Computed values

Q: What does r2SCAN+rVV10 give for ordered InAs0.5P0.5 [I-42d]?
A: The u_rms,∥c(In, 298 K) is 0.107 angstrom, the u_rms,⊥c(In, 298 K) is 0.107 angstrom, the u_rms,∥c(As, 298 K) is 0.100 angstrom, the u_rms,⊥c(As, 298 K) is 0.100 angstrom, the u_rms,∥c(P, 298 K) is 0.097 angstrom and the u_rms,⊥c(P, 298 K) is 0.099 angstrom.

Task: estimate the r2SCAN meta-GGA result for SrCaZnN2 [I4mm].
Answer: u_rms,∥c(Sr, 298 K) 0.084 angstrom, u_rms,⊥c(Sr, 298 K) 0.077 angstrom, u_rms,∥c(Ca, 298 K) 0.082 angstrom, u_rms,⊥c(Ca, 298 K) 0.098 angstrom, u_rms,∥c(Zn, 298 K) 0.075 angstrom and u_rms,⊥c(Zn, 298 K) 0.094 angstrom

Q: What does r2SCAN meta-GGA give for CsH2PO2 [Pnma]?
A: The square root of the a-axis mean-square displacement of Cs at 298 K is 0.215 angstrom, the root-mean-square displacement of cesium atoms along b at 298 K is 0.195 angstrom, the u_rms,∥c(Cs, 298 K) is 0.219 angstrom, the square root of the a-axis mean-square displacement of H at 298 K is 0.378 angstrom, the root-mean-square displacement of hydrogen atoms along b at 298 K is 0.349 angstrom and the u_rms,∥c(H, 298 K) is 0.328 angstrom.

Task: estimate the r2SCAN meta-GGA result for LaIr2B2 [Fddd].
Answer: square root of the a-axis mean-square displacement of La at 298 K 0.080 angstrom, root-mean-square displacement of lanthanum atoms along b at 298 K 0.079 angstrom, u_rms,∥c(La, 298 K) 0.098 angstrom, square root of the a-axis mean-square displacement of Ir at 298 K 0.062 angstrom, root-mean-square displacement of iridium atoms along b at 298 K 0.061 angstrom and u_rms,∥c(Ir, 298 K) 0.062 angstrom

Q: What does r2SCAN meta-GGA give for Be2SnGeP4 [I-4]?
A: The u_rms,∥c(Be, 298 K) is 0.089 angstrom, the u_rms,⊥c(Be, 298 K) is 0.089 angstrom, the u_rms,∥c(Sn, 298 K) is 0.079 angstrom, the u_rms,⊥c(Sn, 298 K) is 0.077 angstrom, the u_rms,∥c(Ge, 298 K) is 0.076 angstrom and the u_rms,⊥c(Ge, 298 K) is 0.076 angstrom.

Q: What does r2SCAN meta-GGA give for RhVO4 [Cmcm]?
A: The square root of the a-axis mean-square displacement of O at 298 K is 0.081 angstrom, the root-mean-square displacement of oxygen atoms along b at 298 K is 0.082 angstrom and the u_rms,∥c(O, 298 K) is 0.080 angstrom.

Task: estimate the r2SCAN+rVV10 result for AlSiS [R-3m].
Answer: u_rms,∥c(Al, 298 K) 0.104 angstrom, u_rms,⊥c(Al, 298 K) 0.093 angstrom, u_rms,∥c(Si, 298 K) 0.101 angstrom, u_rms,⊥c(Si, 298 K) 0.088 angstrom, u_rms,∥c(S, 298 K) 0.109 angstrom and u_rms,⊥c(S, 298 K) 0.089 angstrom

Q: What does r2SCAN meta-GGA give for CuTiO3 [P-1]?
A: The square root of the a-axis mean-square displacement of O at 298 K is 0.076 angstrom, the root-mean-square displacement of oxygen atoms along b at 298 K is 0.075 angstrom and the u_rms,∥c(O, 298 K) is 0.074 angstrom.

Task: estimate the r2SCAN+U result for Fe10O11 [P-1].
Answer: square root of the a-axis mean-square displacement of Fe at 298 K 0.073 angstrom, root-mean-square displacement of iron atoms along b at 298 K 0.072 angstrom, u_rms,∥c(Fe, 298 K) 0.075 angstrom, square root of the a-axis mean-square displacement of O at 298 K 0.077 angstrom, root-mean-square displacement of oxygen atoms along b at 298 K 0.076 angstrom and u_rms,∥c(O, 298 K) 0.078 angstrom

Q: What does r2SCAN+U give for Ni(VO)2(PO4)2 [P21/c]?
A: The square root of the a-axis mean-square displacement of P at 298 K is 0.059 angstrom, the root-mean-square displacement of phosphorus atoms along b at 298 K is 0.058 angstrom, the u_rms,∥c(P, 298 K) is 0.066 angstrom, the square root of the a-axis mean-square displacement of O at 298 K is 0.089 angstrom, the root-mean-square displacement of oxygen atoms along b at 298 K is 0.083 angstrom and the u_rms,∥c(O, 298 K) is 0.091 angstrom.

Task: estimate the r2SCAN meta-GGA result for BiPdSbO6 [P-31c].
Answer: u_rms,∥c(O, 298 K) 0.091 angstrom and u_rms,⊥c(O, 298 K) 0.082 angstrom

Task: estimate the r2SCAN meta-GGA result for Y2Ti4O11 [C2/c].
Answer: square root of the a-axis mean-square displacement of Y at 298 K 0.080 angstrom, root-mean-square displacement of yttrium atoms along b at 298 K 0.073 angstrom, u_rms,∥c(Y, 298 K) 0.072 angstrom, square root of the a-axis mean-square displacement of Ti at 298 K 0.071 angstrom, root-mean-square displacement of titanium atoms along b at 298 K 0.065 angstrom and u_rms,∥c(Ti, 298 K) 0.069 angstrom

Task: estimate the r2SCAN+U result for MgMnInO4 [P4122].
Answer: u_rms,∥c(Mg, 298 K) 0.076 angstrom, u_rms,⊥c(Mg, 298 K) 0.074 angstrom, u_rms,∥c(Mn, 298 K) 0.069 angstrom, u_rms,⊥c(Mn, 298 K) 0.061 angstrom, u_rms,∥c(In, 298 K) 0.073 angstrom and u_rms,⊥c(In, 298 K) 0.066 angstrom

Task: estimate the r2SCAN+rVV10 result for La2ZnS4 [Pnma].
Answer: square root of the a-axis mean-square displacement of La at 298 K 0.111 angstrom, root-mean-square displacement of lanthanum atoms along b at 298 K 0.102 angstrom, u_rms,∥c(La, 298 K) 0.119 angstrom, square root of the a-axis mean-square displacement of Zn at 298 K 0.135 angstrom, root-mean-square displacement of zinc atoms along b at 298 K 0.132 angstrom and u_rms,∥c(Zn, 298 K) 0.097 angstrom

Task: estimate the r2SCAN+rVV10 result for La2Te2S [Cmc21].
Answer: square root of the a-axis mean-square displacement of La at 298 K 0.090 angstrom, root-mean-square displacement of lanthanum atoms along b at 298 K 0.102 angstrom, u_rms,∥c(La, 298 K) 0.111 angstrom, square root of the a-axis mean-square displacement of Te at 298 K 0.100 angstrom, root-mean-square displacement of tellurium atoms along b at 298 K 0.110 angstrom and u_rms,∥c(Te, 298 K) 0.113 angstrom

Q: What does r2SCAN meta-GGA give for Rb2O2 [Immm]?
A: The square root of the a-axis mean-square displacement of Rb at 298 K is 0.143 angstrom, the root-mean-square displacement of rubidium atoms along b at 298 K is 0.134 angstrom, the u_rms,∥c(Rb, 298 K) is 0.131 angstrom, the square root of the a-axis mean-square displacement of O at 298 K is 0.141 angstrom, the root-mean-square displacement of oxygen atoms along b at 298 K is 0.124 angstrom and the u_rms,∥c(O, 298 K) is 0.156 angstrom.

Q: What does r2SCAN meta-GGA give for Lu2Cu(SO4)2(TeO3)2 [P-1]?
A: The square root of the a-axis mean-square displacement of Te at 298 K is 0.079 angstrom, the root-mean-square displacement of tellurium atoms along b at 298 K is 0.099 angstrom, the u_rms,∥c(Te, 298 K) is 0.092 angstrom, the square root of the a-axis mean-square displacement of S at 298 K is 0.086 angstrom, the root-mean-square displacement of sulfur atoms along b at 298 K is 0.090 angstrom and the u_rms,∥c(S, 298 K) is 0.093 angstrom.

Task: estimate the r2SCAN meta-GGA result for Y3AgGeS7 [P63].
Answer: u_rms,∥c(Ag, 298 K) 0.138 angstrom, u_rms,⊥c(Ag, 298 K) 0.099 angstrom, u_rms,∥c(Y, 298 K) 0.099 angstrom, u_rms,⊥c(Y, 298 K) 0.092 angstrom, u_rms,∥c(Ge, 298 K) 0.074 angstrom and u_rms,⊥c(Ge, 298 K) 0.087 angstrom

Task: estimate the r2SCAN meta-GGA result for TlSr2NbO6 [P21/c].
Answer: square root of the a-axis mean-square displacement of Nb at 298 K 0.063 angstrom, root-mean-square displacement of niobium atoms along b at 298 K 0.063 angstrom, u_rms,∥c(Nb, 298 K) 0.063 angstrom, square root of the a-axis mean-square displacement of O at 298 K 0.095 angstrom, root-mean-square displacement of oxygen atoms along b at 298 K 0.098 angstrom and u_rms,∥c(O, 298 K) 0.098 angstrom

Q: What does r2SCAN meta-GGA give for Sr6CuRu2O12 [C2/m]?
A: The square root of the a-axis mean-square displacement of Ru at 298 K is 0.057 angstrom, the root-mean-square displacement of ruthenium atoms along b at 298 K is 0.061 angstrom, the u_rms,∥c(Ru, 298 K) is 0.060 angstrom, the square root of the a-axis mean-square displacement of O at 298 K is 0.102 angstrom, the root-mean-square displacement of oxygen atoms along b at 298 K is 0.103 angstrom and the u_rms,∥c(O, 298 K) is 0.095 angstrom.

Task: estimate the r2SCAN meta-GGA result for SrIr2B2 [Fddd].
Answer: square root of the a-axis mean-square displacement of B at 298 K 0.084 angstrom, root-mean-square displacement of boron atoms along b at 298 K 0.072 angstrom and u_rms,∥c(B, 298 K) 0.074 angstrom

Q: What does r2SCAN meta-GGA give for BaAu2P4 [Fddd]?
A: The square root of the a-axis mean-square displacement of P at 298 K is 0.106 angstrom, the root-mean-square displacement of phosphorus atoms along b at 298 K is 0.112 angstrom and the u_rms,∥c(P, 298 K) is 0.124 angstrom.

Q: What does r2SCAN meta-GGA give for GaCrV3Se8 [R3m]?
A: The u_rms,∥c(Se, 298 K) is 0.087 angstrom and the u_rms,⊥c(Se, 298 K) is 0.087 angstrom.

Task: estimate the r2SCAN meta-GGA result for diopside (CaMgSi2O6) [C2/c].
Answer: square root of the a-axis mean-square displacement of Si at 298 K 0.059 angstrom, root-mean-square displacement of silicon atoms along b at 298 K 0.064 angstrom, u_rms,∥c(Si, 298 K) 0.059 angstrom, square root of the a-axis mean-square displacement of O at 298 K 0.077 angstrom, root-mean-square displacement of oxygen atoms along b at 298 K 0.080 angstrom and u_rms,∥c(O, 298 K) 0.076 angstrom